Calculated properties

Task: estimate the r2SCAN+rVV10 result for the ligand transfer F* + Si(CH3)4 → CH3* + SiF(CH3)3, which hands CH3 to a top Sr atom (originally bonded to 7 F) on SrF2 surface with (111) orientation (1.29 nm² surface cell).
Answer: bond length of the newly formed C–Sr bond in the product state 2.85 Å